DFT results

According to r2SCAN on r2SCAN+rVV10 geometries, an O atom (in O2; bonded to O, and to C of the surface) of reacted O2 (turned into CH3O2 (with CH3 from the slab, on Si)) on amorphous SiO2 with 2.1 OSiMe3 and 2.1 OH per nm² (coverage 0.69 per nm²) (remark: one small patch, and a learned potential made the glass; the surface is metastable, as it has a lower form; other products may be lower; less sure, as electrons probably drifted into a level that the hole pulls down) has a Bader charge of O (with the core hole, counting its charge) of -0.35 e and an adsorbate's gain of Bader electrons with the core hole (which overstates the charge transfer) of 0.45.
At the r2SCAN on r2SCAN+rVV10 geometries level, a surface O atom (bonded to H and 2 La; accepting an H bond from O, donating an H bond to O; 0.4 Å below the adsorbate-free surface's top heavy atom) beside the adsorbed product of the step OH* + H2O2 → OOH* + H2O on hydroxylated hexagonal La2O3(0001), with 10.0 OH per nm² (coverage 0.83 per nm²) (remark: one of several forms of this termination; the surface is metastable, as it has a lower form; the product may have lower forms) shows a Bader charge of O (ground state) of -1.36 e.
According to r²SCAN, the Zr–N complex (Zr_Hf–N_i) in monoclinic hafnium oxide (charge state -1, at the O site coordinated by 3 Hf at 2.04–2.14 Å) has a Bader charge of O (one atom 2.7 Å from the defect's centre) of -1.28 e, a Bader charge of O (one atom 3.0 Å from the defect's centre) of -1.29 e, a Bader charge of Hf (one atom 3.0 Å from the defect's centre) of 2.65 e, a Bader charge of O (one atom 3.1 Å from the defect's centre) of -1.36 e, a Bader charge of O (one atom 3.3 Å from the defect's centre) of -1.36 e and a Bader charge of O (mean over 2 atoms 3.5 Å from the defect's centre) of -1.35 e.
According to r2SCAN on r2SCAN+rVV10 geometries, an O atom (in a molecule with no bond to the surface; bonded to C and Si; accepting 2 H bonds from O) of intact adsorbed SiMe3(OMe) on hydroxylated alpha-phase Al2O3 (0001) with 15.3 × 10¹⁴ bridging OH groups per cm² (surface coverage 0.73 nm⁻²) has a Bader charge of O (ground state) of -1.39 e, a Bader charge of O (with the core hole, counting its charge) of -0.79 e and an adsorbate's gain of Bader electrons with the core hole (which overstates the charge transfer) of 0.07.
At the r²SCAN level, the Be–Zr complex (Be_Ga–Zr_Ga) in beta-gallium oxide [No. 12] (defect charge 0, Ga sites with CN = 4 (host Ga–O 1.84–1.87 Å) and CN = 6 (host Ga–O 1.94–2.08 Å)) shows a Bader charge of O (one atom 2.9 Å from the defect's centre) of -1.41 e, a Bader charge of O (one atom 3.1 Å from the defect's centre) of -1.33 e, a Bader charge of O (one atom 3.2 Å from the defect's centre) of -1.34 e, a Bader charge of O (one atom 3.8 Å from the defect's centre) of -1.33 e, a Bader charge of Ga (mean over 2 atoms 3.9 Å from the defect's centre) of 1.91 e and a Bader charge of Ga (one atom 4.1 Å from the defect's centre) of 1.99 e.
At the r²SCAN level, the Hf–Sc complex (Hf_Zr–Sc_Zr) in m-zirconia (net charge -1 e) shows a Bader charge of O (mean over 2 atoms 1.4 Å from the defect's centre) of -1.35 e, a Bader charge of O (mean over 2 atoms 2.4 Å from the defect's centre) of -1.30 e, a Bader charge of O (mean over 2 atoms 2.9 Å from the defect's centre) of -1.36 e, a Bader charge of O (one atom 3.0 Å from the defect's centre) of -1.36 e, a Bader charge of O (one atom 3.1 Å from the defect's centre) of -1.35 e and a Bader charge of O (mean over 2 atoms 3.3 Å from the defect's centre) of -1.29 e.
According to r²SCAN, a Hf dopant on an Y site (Hf_Y) in C-type yttrium oxide (charge state -1, at the Y site coordinated by 6 O at 2.25–2.33 Å) has a Bader charge of O (mean over 3 atoms 2.1 Å from the defect's centre) of -1.44 e, a Bader charge of O (one atom 2.2 Å from the defect's centre) of -1.46 e, a Bader charge of O (one atom 2.3 Å from the defect's centre) of -1.46 e, a Bader charge of O (one atom 2.8 Å from the defect's centre) of -1.45 e, a Bader charge of Y (one atom 3.4 Å from the defect's centre) of 2.19 e and a Bader charge of Y (mean over 2 atoms 3.5 Å from the defect's centre, the lower in value of 2 sorts there) of 2.09 e.